Computed values

| compound | symmetry | system | theory | migration barrier for interstitial Cu along the easiest path [eV] |
|---|---|---|---|---|
| SiC | P-3m1 | ion: Cu, by: interstitial, directions: 1 | r²SCAN (on a learned potential's structures, which DFT didn't relax again where its forces were small, with any size correction from that potential's own relaxations) | 0.56 |